An O atom (neighbours Ga at 1.83 Å (which has 4 O), In at 2.20 Å (5 O), In at 2.26 Å (6 O), In at 2.42 Å (6 O); 3.34 Å from the defect) at an O vacancy (charge +1; the missing O was bonded to 2 In and 1 Ga; nearest metals In at 2.0 Å, Ga at 2.0 Å, In at 2.1 Å, Ga at 3.3 Å and Zn at 3.5 Å) in InGaZnO₄ quenched into the amorphous state at 3 K ps⁻¹ was studied in LAK on r2SCAN geometries (remark: a learned potential made the glass; it may ionize in a larger cell; this form is never the stable one in HSE06), where its net s spin on the atom (in its PAW sphere) equals 0.005 electrons and its net p spin on the atom (in its PAW sphere) equals 0.047 electrons.

Within DFT (r2SCAN), a Ga atom (neighbours O at 1.87, 1.92, 1.92 and 1.92 Å; nearest metal Ga at 2.77 Å; 1.81 Å from the defect) at an O vacancy (charge +1; the missing O was bonded to 3 Ga; nearest metals Ga at 1.5 Å, Ga at 1.8 Å, Ga at 2.3 Å, Ga at 3.2 Å and Ga at 3.3 Å) in amorphous Ga₂O₃ (a-Ga₂O₃) (remark: a learned potential made the glass; this form is never the stable one in HSE06) is found to have a net s spin on the atom (in its PAW sphere) of 0.040 electrons, a net p spin on the atom (in its PAW sphere) of 0.069 electrons and a net d spin on the atom (in its PAW sphere) of 0.017 electrons.

An O atom (neighbours Zn at 1.93 Å (which has 4 O), Ga at 1.96 Å (6 O), In at 2.16 Å (4 O), Ga at 2.24 Å (5 O); 4.01 Å from the defect) at an O vacancy holding one H (charge 0; as H on metal; the missing O was bonded to 2 In, 1 Ga and 1 Zn; nearest metals Zn at 2.1 Å, In at 2.2 Å, In at 2.2 Å, Ga at 2.2 Å and Zn at 3.4 Å) in non-crystalline In–Ga–Zn oxide with [In]:[Ga]:[Zn] = 2:1:3 was studied in HSE06 on r2SCAN geometries (remark: a learned potential made the glass; this form is never the stable one in HSE06), where its net s spin on the atom (in its PAW sphere) equals 0.004 electrons and its net p spin on the atom (in its PAW sphere) equals 0.085 electrons.

Within HSE06 on r2SCAN geometries, a Zn atom (neighbours O at 1.92, 1.92, 2.02 and 2.32 Å; nearest metal Ga at 2.87 Å; 2.09 Å from the defect) at an O vacancy (charge +1; the missing O was bonded to 4 Zn; nearest metals Zn at 1.7 Å, Zn at 2.1 Å, Zn at 2.1 Å, Zn at 2.6 Å and Zn at 3.2 Å) in amorphous oxide of Ga and Zn in the atomic ratio 1:2 (remark: a learned potential made the glass; this form is never the stable one in HSE06) is found to have a net s spin on the atom (in its PAW sphere) of 0.004 electrons, a net p spin on the atom (in its PAW sphere) of 0.010 electrons and a net d spin on the atom (in its PAW sphere) of 0.015 electrons.

Within HSE06 on r2SCAN geometries, a Zn atom (neighbours O at 1.88, 1.94 and 2.04 Å; H at 1.68 Å; nearest metal Zn at 2.76 Å; 1.68 Å from the defect) at an O vacancy holding one H (charge 0; as H on metal; the missing O was bonded to 2 Ga and 1 Zn; nearest metals Ga at 1.6 Å, Ga at 2.0 Å, Zn at 2.2 Å, Ga at 3.3 Å and Ga at 3.5 Å) in amorphous Ga-Zn oxide (Ga:Zn = 1:1) (remark: a learned potential made the glass; it may ionize in a larger cell; this form is never the stable one in HSE06) is found to have a net s spin on the atom (in its PAW sphere) of 0.014 electrons, a net p spin on the atom (in its PAW sphere) of 0.018 electrons and a net d spin on the atom (in its PAW sphere) of 0.005 electrons.

An In atom (neighbours O at 2.00, 2.04, 2.23, 2.28, 2.45 and 2.47 Å; nearest metal Ga at 3.30 Å; 5.88 Å from the defect) at an O vacancy holding one H (charge 0; as H on metal; the missing O was bonded to 3 Ga; nearest metals Ga at 1.8 Å, Ga at 1.9 Å, Ga at 2.2 Å, Ga at 3.3 Å and In at 3.9 Å) in amorphous oxide of In and Ga in the atomic ratio 1:5 was studied in DFT (r2SCAN) (remark: a learned potential made the glass; the structure isn't a minimum in HSE06; this form is never the stable one in HSE06), where its net s spin on the atom (in its PAW sphere) equals 0.003 electrons, its net p spin on the atom (in its PAW sphere) equals 0.001 electrons and its net d spin on the atom (in its PAW sphere) equals 0.000 electrons.

An O atom (neighbours Zn at 1.97 Å (which has 5 O), In at 2.09 Å (5 O), Zn at 2.10 Å (5 O), In at 2.22 Å (5 O); 2.57 Å from the defect) at interstitial H (charge 0; as H on metal; nearest metals Zn at 1.7 Å, In at 2.0 Å, Zn at 2.7 Å, In at 2.8 Å and Zn at 3.2 Å) in non-crystalline In–Ga–Zn oxide with [In]:[Ga]:[Zn] = 1:1:4 was studied in HSE06 on r2SCAN geometries (remark: a learned potential made the glass; the structure isn't a minimum in HSE06; this form is never the stable one in HSE06), where its net s spin on the atom (in its PAW sphere) equals 0.002 electrons and its net p spin on the atom (in its PAW sphere) equals 0.105 electrons.

Within LAK on r2SCAN geometries, an O atom (neighbours Zn at 1.93 Å (which has 3 O), Zn at 1.96 Å (4 O), Zn at 1.98 Å (4 O), In at 2.35 Å (6 O); 2.64 Å from the defect) at interstitial H (charge 0; as H on metal; nearest metals Zn at 1.8 Å, Zn at 1.8 Å, In at 3.0 Å, In at 3.1 Å and Zn at 3.2 Å) in amorphous oxide of In and Zn in the atomic ratio 1:2 (remark: a learned potential made the glass; the structure isn't a minimum in HSE06; this form is never the stable one in HSE06) is found to have a net s spin on the atom (in its PAW sphere) of 0.003 electrons and a net p spin on the atom (in its PAW sphere) of 0.081 electrons.